With r2SCAN meta-GGA, we obtain for the (100) surface plane of Y₅Si₄ in P2₁/c (Si termination above Y and Y) a tensile surface stress averaged over directions of 0.5 N/m. Calculations on a strontium atom occupying a silver lattice site (Sr_Ag) in InCdAgS₃ in Cm with HSE06 hybrid DFT yield a transition level above valence band (+1/0) of 1.23 eV and a transition level below conduction band (+1/0) of 0.02 eV.